Calculated properties

At the HSE level, a Se atom occupying an O lattice site (Se_{O}) in bixbyite In2O3 (spin-polarized, total moment 0 μB at charge state +6 and 1 μB at charge state +5) (remark: it has rearranged away from the named sites; one charge is never the lowest (negative U); an unsure charge correction; one vibration describes it poorly; the host also self-traps holes; from an extrapolated curve; such barriers missed their lab check, and real ones can be far lower) shows a hole capture barrier from Marcus theory (initial charge state +5) of 0.16 eV.

According to r²SCAN+rVV10, a neutral Sb atom on N's site in bare AlN(0001) with a (2×2) Al adatom reconstruction (1.00 nm² supercell) (remark: includes a rearrangement of the surface; its k-points omit Γ, so the gap may be too wide) has a highest occupied level of the slab (with Sb in the sixth atomic layer, relative to vacuum) of -4.45 eV and a lowest unoccupied level of the slab (with Sb in the sixth atomic layer, relative to vacuum) of -3.00 eV.

According to r²SCAN, an O atom (bonded to 2 In and 2 Zn; to 1 In and 3 Zn without the defect; 3.03 Å from the defect) at an O vacancy with one H 3.9 Å away (charge -1; as H on metal; the missing O was bonded to 1 In and 3 Zn; the metals nearest to the vacant site are In at 1.7 Å, Zn at 1.8 Å, In at 2.4 Å, In at 2.5 Å and Zn at 3.2 Å) in amorphous In-Zn oxide (In:Zn = 1:2) (remark: not checked against measurements; a learned potential made the glass; it may ionize in a larger cell; metals trap two of the electrons, and in HSE06 such forms are almost never as stable as charge +1; includes a lasting rearrangement of the glass; without the cell's charged background, about 0.2 eV higher per unit of positive charge; with the core hole its sign may differ) has an O 1s BE shift (initial state only) vs. mean O BE of the defect-free film of 0.01 eV and a change in the atom's initial-state O 1s binding energy on introducing the defect of 0.05 eV.

According to transition-state theory on HSE06-D3(BJ)//r²SCAN+rVV10, the etch step (*N)3Si(OH) + H2O(g) → (*N)2Si(OH)2 + *NH (H2O breaking the Si-N back bond) on a-Si3N4 surface at coverages of 4.3 nm⁻² for NH2 and 4.3 nm⁻² for NH (central Si with r(Si–O) = 1.65 Å and r(Si–N) = 1.73, 1.78, 1.79 Å before reaction, scissile bond 1.79 Å, A_cell = 1.16 nm²) (remark: r2SCAN+rVV10 missed its lab check on barriers; its edge-sharing tetrahedra may be unusually reactive; one patch of a glass that a learned potential made; one site of one small amorphous model; the surface is metastable, as it has a lower form) has a common logarithm of the rate in s⁻¹ per empty site for crossing the barrier from the gas at 1 Torr and 250 °C of -1.7, a common logarithm of the rate in s⁻¹ per empty site for crossing the barrier from the gas at 1 Torr and 600 °C of -0.6, a log10 k (k in s⁻¹, reaction from the adsorbed state, 25 °C) of -4.8, a log10 k (k in s⁻¹, reaction from the adsorbed state, 250 °C) of 2.6 and a log10 k (k in s⁻¹, reaction from the adsorbed state, 600 °C) of 6.5.

According to rev-vdW-DF2, CCHCHC(C)C(a) → CCHCHCC(a) + C(a) on Ir(211) precovered with 3.7 × 10¹⁴ O atoms/cm² (surface cell area 1.09 nm²) (remark: the layer rearranges into a higher form than its reference, and a lower one may exist) has a d(C–C) at the saddle point for the bond being cleaved of 2.38 Å, an abs(ν_imag) at the TS, rigid slab of 258 cm^-1, a net charge on the adsorbate at the saddle point (Bader partitioning) of -1.00 e and a change in forward activation energy on including zero-point energy of -0.10 eV.

At the LAK ΔSCF on r²SCAN geometries level, the nearest metal to an H on metal at interstitial H (charge -1) in amorphous In-Ga oxide (In:Ga = 1:1) (remark: not checked against measurements; a learned potential made the glass; without the cell's charged background, about 0.2 eV higher per unit of positive charge; some sites include a lasting rearrangement of the glass; most sites probably have a lower form) shows an average Ga 2p chemical shift at 20 gallium sites from the mean gallium binding energy in the defect-free film of -0.32 eV, a Ga 2p CLS (min. of 20 Ga sites, site BE minus average Ga BE in the defect-free film) of -0.66 eV, an Eb(Ga 2p, highest of 20 Ga sites) − Eb(Ga 2p, defect-free film mean) of 0.07 eV, a mean Ga 2p binding-energy shift of the 7 sites coordinated by 3 O and 1 H, referenced to the mean for Ga in the defect-free film of -0.21 eV, a mean Ga 2p binding-energy shift of the 12 sites coordinated by 4 O and 1 H, referenced to the mean for Ga in the defect-free film of -0.38 eV and an average In 3d chemical shift at 12 indium sites from the mean indium binding energy in the defect-free film of -0.25 eV.

At the HSE06 ΔSCF level, an added O atom (bonded to 2 Al at 1.75 to 1.83 Å and 1 In at 2.29 Å; 1.4 Å into the amorphous Al2O3 from the interface) at interstitial O (charge 0; 1.4 Å into the amorphous Al2O3 from the interface) in a stack of amorphous Al2O3 film on amorphous InGaZn4O7 (remark: atoms' shifts narrowly missed their lab check; one small model of the interface; includes a wider rearrangement of the stack; atoms move off their sites) shows a ΔEB(O 1s) referenced to the average line position inside the a-Al2O3 layer without the defect of -0.19 eV.

According to r²SCAN on HSE06 geometries, the Se-O pair (Se_{Si}–O_{i}) in c-Si (charge +1, spin 1/2, about Cs symmetry, nucleus: Si with 3 Si at 2.34 Å and 1 Se at 2.43 Å, 4.22 Å from the atom with the most spin) (remark: probably depends on the cell's size) has a Voronoi atomic spin population ρ of 0.068 electrons.

At the GGA-PBEsol level, adsorbed atomic O on the (110) surface of RuAl (space group Pm-3m) (unreconstructed, with the step along [1-11], on the vicinal (5 4 -1) surface with terraces 10.9 Å wide, one O per 10.3 Å of step, with O at the step, bonded to 1 Al of the step's edge, 1 Al of the terrace and 1 Ru of the step's edge) (remark: not checked against measurements) shows a relative energy ΔE with respect to the most favorable terrace site of 0.03 eV.

At the collision-limit rate theory on ωB97M-V//ωB97X-D3(BJ) level, the bimolecular gas-phase exchange ZrH3Cl + SiH4 → ZrH4 + SiH3Cl (remark: not checked against measurements; no saddle was found, and the real rate may be far lower) shows a log10 of an upper limit on the reaction probability per collision at 100 °C in the high-pressure limit of -19.0, a log10 of an upper limit on the reaction probability per collision at 200 °C in the high-pressure limit of -15.1, a log10 of an upper limit on the reaction probability per collision at 300 °C in the high-pressure limit of -12.5 and a log10 of an upper limit on the reaction probability per collision at 400 °C in the high-pressure limit of -10.6.

At the r²SCAN+rVV10 level, Ge(100)-(2×1), with one H on each dimer atom, after replacing 3.1 H per nm² by F (1.28 nm² cell) shows an avg. Bader partial charge, added F on 1 Ge of -0.71 e and an average F-Ge distance for added F with 1 bonded Ge neighbors of 1.752 Å.

At the rev-vdW-DF2 level, NiCp2 adsorbed on Ni/Si-terminated NiSi(111) precovered with 2.6 N(CH3)2 per nm² (surface cell area 1.54 nm²) shows a Bader charge on the adsorbate (net) of -1.07 e, a work function change upon adsorption, ΔΦ of -0.01 eV and an upper end of the adsorbate's harmonic vibrational spectrum of 3153 cm^-1.

At the HSE level, K in an interstitial position (K_{i}) in FeSi-type RuSi (space group P2_13) (remark: the guest may have taken a host atom's site; this charge state isn't settled) shows a K–Ru nearest-neighbour bond length for charge -1 of 2.50 Å.

At the GGA-PBEsol level, wurtzite ZnO with Li on 16.7% of the cation sites and In on 16.7% of the cation sites (stress-free, one quasi-random Zn32Li8In8O48 cell, lowest unconstrained path found for polarization reversal in 48 formula units) (remark: not checked against measurements) shows a polarisation switching barrier of 33.5 meV per formula unit.

At the HISS level, a missing oxygen atom with 2 added fluorine atoms near the GaN(0001)/HfO2 interface (0.8 Å into amorphous HfO2 from interface 1 (Ga face, (0001), of GaN)) (remark: one site in one model; includes a wider rearrangement of the stack; a lower structure may be missing; not checked against measurements) shows a reaction energy ΔE of passivation by atom exchange with F2 molecules, for a Fermi level in the middle of the GaN band gap (ΔE < 0 if exothermic) of -8.86 eV and a passivation reaction energy (negative if exothermic) from 2 HF, releasing H2 (Fermi level at mid-gap of GaN) of -2.77 eV.

At the r²SCAN+rVV10//rev-vdW-DF2 level, Si2H6* + I* → SiH3SiH2* + HI* on Si-terminated NbSi2(10-12) with an I precoverage of 5.2 per nm² (surface cell area 1.53 nm²) (remark: not checked against measurements; the surface itself rearranges; an adsorbed state may be short-lived; the layer rearranges into a higher form than its reference, and a lower one may exist) shows a reaction energy with each species adsorbed separately of 0.51 eV.